Calculated properties

Task: estimate the r2SCAN+rVV10 result for IrPtO4 [P-3m1].
Answer: formation enthalpy -0.65 eV/atom

Q: What does rVV10 give for In3Ga3N4Sb2 [P3m1, trigonal]?
A: The formation enthalpy is -0.11 eV/atom.

Task: estimate the PBEsol result for GaB2N2As [P3m1, trigonal] (external pressure of 10 GPa).
Answer: lattice parameter along the a axis 3.022 Å, cell length c 7.477 Å, volumetric mass density 5.456 g/cm³, mean nearest-neighbor separation 1.747 Å, shortest B nearest-neighbour distance 1.528 Å and first-shell B bond distance (max.) 2.020 Å

Task: estimate the LDA result for AgHgBiS3 [Cc, monoclinic].
Answer: electron band mass 0.40 mₑ